Computed values

beryllium oxide BeO (P6<sub>3</sub>mc), wurtzite, uniaxial tension along [2-1-10], all other stress components relaxed by r²SCAN (remark: not checked against measurements; in r2SCAN an instability sets in before the peak) => critical engineering strain ε<sub>c</sub> at peak tensile stress 27.5 %
zinc-blende SiGe (F-43m), Ta on Si's site, an ordered alloy, charge -1, spin 1, about Td symmetry, nucleus: Ge with 3 Si at 2.39 Å and 1 Ta at 2.52 Å, 2.52 Å from the atom with the most spin, mean of 4 alike by HSE (remark: the isotropic part lacks core polarization) => isotropic ⁷³Ge hyperfine constant 14.7 MHz, anisotropic ⁷³Ge hyperfine coupling constant b (A∥ = a + 2b) 0.37 MHz
amorphous InGaO_x (In/Ga = 1/1), Ga atom (bonded to 5 O at 1.88 to 2.07 Å), pristine, quenched model 8 by HSE06 on r²SCAN geometries (remark: such values missed their lab check; a learned potential made the glass) => C_Q (e²qQ/h) of ⁷¹Ga -22.1 MHz
amorphous phase of In-Ga-Zn-O with 2:1:3 cation stoichiometry, O atom (bonded to 1 Ga and 2 Zn; to 2 In and 1 Zn without the defect; 2.71 Å from the defect) at interstitial H (charge -1; as a hydroxyl; nearest metals Zn at 2.3 Å, Zn at 2.4 Å, Zn at 2.5 Å, Zn at 2.6 Å and In at 2.8 Å) by r²SCAN (remark: such values missed their lab check; a learned potential made the glass; metals trap two of the electrons, and in HSE06 such forms are almost never as stable as charge +1; includes a lasting rearrangement of the glass) => ¹⁷O quadrupole coupling C_Q (eQV_zz/h) -3.02 MHz, electric field gradient asymmetry parameter 0.50
Si on W's site in amorphous W64B20N16, mean over sites by PBEsol on r²SCAN geometries (remark: not checked against measurements; a learned potential made the glass; some hops differ from the host atom's; sites were chosen for an easy hop of the host's atom) => E<sub>b</sub>(solute–V_W), neighbouring pair, positive for attraction -0.14 eV, difference in vacancy-mediated diffusion activation energy from W self-diffusion, taken as barrier difference less vacancy binding energy -0.40 eV
Pd2Si (P-62m), Sb migration by the interstitial mechanism by RPBE on r²SCAN geometries (remark: not checked against measurements; a lower, disordered structure isn't counted) => migration energy along [001] 2.82 eV, upper limit on the migration energy for diffusion in all three dimensions 3.37 eV, highest saddle-point energy along the Sb diffusion path relative to bulk Sb 3.84 eV
amorphous phase of In-Ga-Zn-O with 1:4:1 cation stoichiometry, O atom (bonded to 1 In and 3 Ga; to 1 In and 2 Ga without the defect; 2.41 Å from the defect) at interstitial H (charge -1; as H on metal; nearest metals Ga at 1.6 Å, Ga at 1.6 Å, Ga at 2.5 Å, Ga at 3.1 Å and Ga at 3.3 Å) by r²SCAN (remark: such values missed their lab check; a learned potential made the glass; usually not the lowest form at this charge; includes a lasting rearrangement of the glass) => ¹⁷O quadrupole coupling C_Q (eQV_zz/h) 3.05 MHz, electric field gradient asymmetry parameter 0.54
regular Si-Si bond near the SiO<sub>2</sub>/Si<sub>0.5</sub>Ge<sub>0.5</sub>(001) interface with Si<sub>0.5</sub>Ge<sub>0.5</sub> strained to Si, in the Si<sub>0.5</sub>Ge<sub>0.5</sub>, 1.6 Å away from interface 1 by TASK (remark: one site in one model; one charge is only metastable; the same calculation in HSE06 missed its lab check) => E(+1/0) − E<sub>V</sub>, with E<sub>V</sub> of Si<sub>0.5</sub>Ge<sub>0.5</sub> -1.94 eV
niobium phosphide NbP (I4<sub>1</sub>md), free-standing 0.67 nm thick (100) film, thickness: 4 atomic layers, top-side adsorbate: ordered O at 2.6 atoms/nm², temperature: 300 K, transport direction: [001] by PBEsol on rescaled r²SCAN geometries (remark: not checked against measurements; functionals differ widely on its moments) => G<sub>ball</sub>/W 1.91 G₀/nm, Sharvin conductance per unit area 0.222 ×10¹⁵ S/m², bulk-normalized ballistic conductance per area 8.28, relative conductivity σ/σ<sub>bulk</sub> (constant-τ approximation, same τ for both) 6.10, G<sub>bal</sub>/G<sub>bal</sub>,clean along the same crystal direction 0.808
the aqueous cleavage of the Ge-O bond of Ge(OH)3-OGe(OH)3 (a cluster model of GeO2) by acid hydrolysis with H3O⁺, 1 further explicit water, etchant at 1 mol/L, associative path by ωB97M-V/SMD//B3LYP-D4 (remark: this method missed its lab check; with so few waters the separated reactants lie too high, so the etchant seems too reactive) => complexation free energy at 25 °C (reactant complex minus separated reactants) 16.7 kJ/mol, ΔG of TS1 for Ge-O bond formation at 25 °C with respect to the separate reactants 28.7 kJ/mol, relative Gibbs energy of intermediate 1 (adduct, 25 °C, separated reactants = 0) 26.9 kJ/mol, G(TS2) − G(separated reactants) for H transfer at 25 °C 43.6 kJ/mol, ΔG of the second intermediate vs. separated reactants (adduct, 25 °C) 35.1 kJ/mol, G(TS3, Ge-O breaking + H transfer) − G(separated reactants) at 25 °C 50.5 kJ/mol
clean Mo(110) surface, band of the bend of CH bonded to two C and two Mo (mixed with the bend of CH bonded to two C and Mo; C-C stretch of CH bonded to two C and Mo; the 4th highest in wavenumber of 7 such; 2 modes per cell) at the reacting site before the step C5H5* → C5H4* + H* (earlier: Cp is adsorbed alone), 1.1 nm² surface cell by r²SCAN+rVV10 (remark: such values missed their lab check in r2SCAN+rVV10) => intensity-weighted mean harmonic frequency 1032 1/cm
alpha-Al<sub>2</sub>O<sub>3</sub>, carbon substitutional on oxygen (C<sub>O</sub>), M<sub>tot</sub> = 0 μ_B at q = +2, M<sub>tot</sub> = 1 μ_B at q = +1 by HISS (remark: it has rearranged away from the named sites; one charge is never the lowest (negative U)) => mass-weighted displacement ΔQ between charge states +2 and +1 3.48 amu^½ Å, maximum atomic displacement between charge states +2 and +1 0.55 Å
hydroxylated monoclinic ZrO<sub>2</sub> (-111) facet with 4.5 μ-OH groups per nm², O atom (bonded to C and Hf; accepting an H bond from O; one of 2 alike) of intact adsorbed Hf(OMe)4, adsorbed at a surface density of 0.75 × 10¹⁴ per cm² by HSE06 ΔSCF on r²SCAN+rVV10 geometries (remark: its lab check passed, but had no case like this; a bond of the surface opens) => binding energy E<sub>b</sub> of the oxygen 1s level with respect to the vacuum level of the surface without adsorbates (calibrated to one measured line) 535.64 eV, O 1s CLS relative to the substrate component 1.01 eV
WN (Pm-3m), Cd migration by the interstitial mechanism by RPBE on r²SCAN geometries (remark: not checked against measurements) => migration barrier in all three dimensions 4.56 eV, highest saddle-point energy along the Cd diffusion path relative to bulk Cd 9.38 eV, E<sub>int</sub> − E<sub>min</sub>, with E<sub>int</sub> for the true interstitial and E<sub>min</sub> for the lowest-energy form, on a host site 0.40 eV, migration barrier for purely interstitial diffusion, without occupying a host lattice site 4.16 eV
GaAs (F-43m), Ga on As's site at the As core of the perfect 60° dislocation, Burgers vector 1/2⟨110⟩, line along ⟨110⟩, glide plane (111), core structure: glide set, with a 5/7 ring and a single period, one defect per 16.0 Å of line by r²SCAN (remark: this method missed its lab check in Si) => segregation energy from the bulk (charge state -1) to the dislocation core (charge state 0), Fermi level at mid-gap, sign chosen so that positive means attraction 1.96 eV, defect–dislocation binding energy for q = +1, positive for attraction 2.62 eV, defect–dislocation binding energy for q = 0, positive for attraction 2.23 eV
Si transport along the (11-22)/[1-100] symmetric tilt grain boundary in hexagonal close-packed Ru by RPBE (remark: the same calculation in r2SCAN missed its lab check) => energy of substitutional Si relative to the lowest-energy Si configuration there 0.00 eV, substitutional silicon–ruthenium vacancy pair energy relative to the most stable silicon state there 1.86 eV, relative energy of the Si interstitial or interstitialcy, referenced to the most stable Si state there 1.56 eV
rutile SnO<sub>2</sub>, complex formed by an indium substitutional on tin and an indium substitutional on tin (In<sub>Sn</sub>–In<sub>Sn</sub>), charge +1, spin 3/2, about C1 symmetry, nucleus: O with 1 Sn at 2.13 Å and 2 In at 2.22 to 2.29 Å, with the most spin by DD-PBE0 on HSE06 geometries (remark: a lower, rearranged state exists; a state with opposed spins is lower; the ground state is unsure) => ¹⁷O hyperfine coupling (A<sub>xx</sub> + A<sub>yy</sub> + A<sub>zz</sub>)/3 -16.6 MHz, anisotropic part b of the ¹⁷O hyperfine interaction (A∥ = a<sub>iso</sub> + 2b) -44.2 MHz, nuclear quadrupole coupling constant of ¹⁷O -14.1 MHz, integrated spin magnetization in the atom's Voronoi volume 0.923 electrons
amorphous In-Ga-Zn oxide (In:Ga:Zn = 3:2:1), H atom (of a hydroxyl; nearest O at 0.998 and 1.69 Å; its O has Ga at 1.92 Å (which has 4 O), In at 2.17 Å (6 O), In at 2.46 Å (6 O)) at interstitial H (charge +1; as a hydroxyl; nearest metals Ga at 2.5 Å, In at 2.6 Å, Ga at 2.6 Å, In at 2.7 Å and In at 2.8 Å) by HSE06 on r²SCAN geometries (remark: such values missed their lab check, which had only other elements; a learned potential made the glass) => C_Q(²H) 0.195 MHz, electric field gradient asymmetry parameter 0.04
Sc in place of one Si atom 2.5 Å below the Si-terminated tetragonal WSi2(112) surface by r²SCAN+rVV10 on rescaled rev-vdW-DF2 geometries (remark: the same calculation in rev-vdW-DF2 missed its lab check on pure metals) => E<sub>f</sub>(Sc_Si) with respect to solid Sc and Si 0.83 eV, seg. energy (ref. like site at depth 4.4 Å, negative favors this site) -0.25 eV
originally bare GaN(10-10) in which 3.0 N per nm² were replaced by 3 F apiece, 0.99 nm² supercell by HSE06//r²SCAN+rVV10 => shift of the vacuum level from the unmodified surface, relative to the potential deep in the slab 3.51 eV
Ga-site vacancy close to the HfO<sub>2</sub>/GaN(0001) interface, in GaN, 4.2 Å from interface 2 (GaN (000-1), N face, against HfO<sub>2</sub>), 4 N neighbours by HSE (remark: one site in one model; the defect moves or rebonds away from this site) => net magnetic moment (spin only) in charge state +2 1 μB, nearest N–N spacing across the vacancy for q = +2 1.42 Å, highest Hirshfeld atomic spin density, on N, q = +2 0.58 μB
amorphous GaZnO_x (Ga/Zn = 1/1), Zn atom (with a share of the trapped electrons; neighbours O at 1.93, 2.08 and 2.11 Å; nearest metal Ga at 2.39 Å; 1.62 Å from the defect) at an O vacancy with one H 2.4 Å away (charge -1; as H on metal; the missing O was bonded to 1 Ga and 2 Zn; the metals nearest to the vacant site are Ga at 1.4 Å, Zn at 1.6 Å, Zn at 1.7 Å, Ga at 3.3 Å and Ga at 3.4 Å) by r²SCAN (remark: not checked against measurements; a learned potential made the glass; metals trap two of the electrons; without the cell's charged background, about 0.2 eV higher per unit of positive charge; with the core hole its sign may differ) => initial-state chemical shift of the Zn 1s binding energy from its mean in the defect-free film 1.23 eV, initial-state Zn 1s core-level binding energy shift relative to the same atom in the defect-free structure 1.21 eV
bare AlN(10-10) surface, surface Al atom (bonded to 3 N, and to Cl of the adsorbate; level with the adsorbate-free surface's top heavy atom) beside intact adsorbed SiHCl3, adsorbed at a surface density of 1.08 × 10¹⁴ per cm² by HSE06 ΔSCF on r²SCAN+rVV10 geometries (remark: its lab check passed, but had no case like this; partly dissociated, with a bond stretched by over 18%; its calibration, in a metal, may not carry over; at best metastable, as a reacted form is lower) => binding energy E<sub>b</sub> of the aluminum 2p3/2 level with respect to the vacuum level of the surface without adsorbates (calibrated to one measured line) 77.92 eV
rutile (TiO<sub>2</sub>), silver substitutional on titanium (Ag<sub>Ti</sub>), charge -2, spin 1/2, about C2h symmetry, nucleus: O with 2 Ti at 1.81 to 1.85 Å and 1 Ag at 2.30 Å, 2.3 Å from the atom with the most spin, mean of 2 alike by PBEsol on HSE06 geometries (remark: the sign means little, as η is near 1) => nuclear quadrupole coupling constant of ¹⁷O 0.96 MHz
Ruddlesden-Popper-type Sr<sub>5</sub>Ti<sub>4</sub>O<sub>13</sub> with 1 La and 1 Sc substituting for Sr and Ti, respectively, per 2 formula units, lowest-energy arrangement found, stress-free, space group P1, axes of the ideal Ruddlesden-Popper cell with a ≤ b by DFT-LDA (remark: the same calculation in r2SCAN+rVV10 missed its lab check; the cell is polar, so this may be a frozen ferroelectric's response) => frequency of the a-polarised soft phonon 83 1/cm, soft-mode frequency ω<sub>s</sub> in the b direction 126 1/cm, soft-mode wavenumber along c 300 1/cm, relative contribution of the soft mode to the lattice dielectric constant along a 0.19, soft-mode fraction of the ionic dielectric constant along b 0.16, soft-mode share of the c-axis lattice permittivity 0.23
bare RuAl(110) surface, C atom (bonded to 2 H and 2 C; one of 2 alike) of intact adsorbed (benzene)(1,3-cyclohexadiene)ruthenium, adsorbed at a surface density of 1.00 × 10¹⁴ per cm² by r²SCAN on r²SCAN+rVV10 geometries (remark: partly dissociated, with a bond stretched by over 18%; at best metastable, as a reacted form is lower) => ground-state q<sub>Bader</sub>(C) -0.01 e, C Bader charge (core-hole state, incl. hole charge) -1.06 e, difference between the highest and lowest initial-state C 1s shifts of like atoms 0.16 eV
W_i in amorphous GeSe, mean over the most stable site of each cell by PBEsol on r²SCAN geometries (remark: not checked against measurements; a learned potential made the glass) => (3+/+) transition level above the valence band 0.07 eV, (+/0) donor level above the valence band 0.30 eV
bixbyite In<sub>2</sub>O<sub>3</sub>, zinc substitutional on indium (Zn<sub>In</sub>), C2-symmetric In site, charge +3, 2 unpaired electrons, free-carrier scattering excluded by r²SCAN + T-matrix and Boltzmann transport (remark: this method missed its lab check on dopants that give free carriers; the defect's scattering is probably a little low; leaves out scattering by the defect's spin or reorientation; rough, as it's largely extrapolated to long waves; rough, as an atom is too loosely held to be harmonic; sensitive to a small gap between the defect's levels) => lattice thermal conductivity at room temperature for a defect concentration of 1 × 10²¹ cm⁻³ 3.45 W/m-K
w-Al<sub>0.75</sub>Sc<sub>0.25</sub>N with 6.25% Hf and 2.08% compensating vacancies on the cation sublattice, (0001) layer under equibiaxial strain of -1%, one Al<sub>32</sub>Sc<sub>12</sub>Hf<sub>3</sub>N<sub>48</sub> special quasi-random cell, domain-wall-free polarity inversion through the h-BN-like layered structure by r²SCAN+rVV10 => mean anion displacement between the two polarization states, relative to the cations 1.025 Å, path-averaged effective charge of an anion -2.99 e
amorphous GaZnO_x (Ga/Zn = 5/1), O atom (bonded to 2 Ga and 1 Zn; 3.42 Å from the defect) at an O vacancy (charge 0; the missing O was bonded to 1 Ga and 2 Zn; nearest metals Ga at 1.5 Å, Zn at 1.6 Å, Zn at 2.5 Å, Ga at 3.2 Å and Ga at 3.5 Å) by r²SCAN (remark: not checked against measurements; a learned potential made the glass; with the core hole its sign may differ) => initial-state chemical shift of the O 1s binding energy from its mean in the defect-free film 0.23 eV, initial-state O 1s core-level binding energy shift relative to the same atom in the defect-free structure -0.16 eV
α-cristobalite SiO<sub>2</sub>(101) with a single-silanol surface concentration of 4.9 × 10¹⁴ cm⁻², reaction O-InEt2* + H2O → O-InEt(OH)* + C2H6 (co-reactant's ligand exchange; following O-H* + InEt3 → O-InEt2* + C2H6; the grafted In is bonded to one O and one OH of the surface), cell area 1.63 nm² by rev-vdW-DF2//r²SCAN+rVV10 (remark: not checked against measurements) => reaction energy with reactants and products at infinite separation -0.38 eV, energy of the separated products relative to the separated reactants for the best site identified -0.86 eV, energy of reaction with all products still adsorbed, relative to the isolated reactants -0.63 eV, energy change on desorption of the product molecule (adsorbed → gas) 0.26 eV
5-atom Bi nanocluster on a single-layer 1T-SnS<sub>2</sub> nanosheet, most stable 3D or vertical isomer by r²SCAN+rVV10 => minimum Bi–Bi distance within the cluster 2.95 Å, distance to the nearest surface S atom 3.17 Å, Bader net charge on the supported cluster (positive = electron-deficient) 0.86 e, total Hirshfeld spin moment of the cluster 0.0 μB, energy to detach the cluster from the support with its shape held frozen (positive if bound) 1.85 eV